Formula	Space group	Case	Theory	Remark	Result	experiment
orthorhombic Ru₃Mn₃Nb₂TaTi₃	Cmm2	-	r2SCAN	-	ρ_calc 9.437 g/cm³; nearest-neighbor distance averaged over all atoms 2.627 Å; a-axis lattice constant 4.328 Å; unit cell dimension b 12.99 Å; lattice parameter c 6.125 Å; mean interatomic distance between niobium and its 14 nearest neighbouring atoms 2.834 Å	-
tetragonal LiNa₃Cs₄Se₄	I4̄2m	-	HSE06	doubtful: it includes the strain energy of another functional's geometry	energy of mixing ΔE_mix (reference states: CsNaSe and CsLiSe, both in space group P4/nmm) 9.953 meV atom⁻¹	-
ferroelectric orthorhombic HfO₂	-	-1.5% [001] uniaxial strain	PET-MAD-S 1.6 (machine-learned potential)	-	average κL at room temperature 11.85 W/(m·K); average lattice thermal conductivity of the isotopically pure crystal at room temperature 11.89 W/(m·K)	unstrained HfO2 (phase not stated): thermal conductivity = 1.14 W/(m K) (298 to 698 K)
rhombohedral SnCr₂MgO₆	R3	constrained to the MnCr₂SnO₆ lattice	TASK	-	highest spin moment of any atom 3.112 μ_B	-
tetragonal AuIr₅	P4/mmm	-	HSE06	-	E_form 0.16 eV/atom	-
Heusler SnCuRh₂	-	-	LDA	-	DOS within ~0.2 eV of EF 0.388 states/eV per atom; mean Fermi velocity ⟨vF⟩ 5.240 10⁵ m/s	-
triclinic TiBr₂Cl	P1	-	rVV10	-	G_Hill 12.00 GPa; modulus of elasticity (Hill average) 30.42 GPa; highest spin moment of any atom 0.830 μ_B; isotropic Poisson ratio (VRH) 0.268	-
Mg4Rh3Ni	R-3m	-	LDA	-	calculated electronic band gap 0.00 eV	-
TiCu7	Fm-3m	on the lattice of TiIr7	PBEsol	doubtful	total magnetic moment per atom 0.09 Bohr magnetons per atom	-
cubic Li₁₂SbAs₃	Pm3̄m	-	PBEsol	-	volume per atom 14.8 Å^3/atom	-
monoclinic AlCuTe₂	Pm	under 0.5 GPa	rVV10	-	volume per atom 26.5 Å^3/atom	-
orthorhombic CuTi	Pmmm	constrained to the TiIr lattice	SOGGA	-	total magnetic moment per atom 0.42 Bohr magnetons per atom	-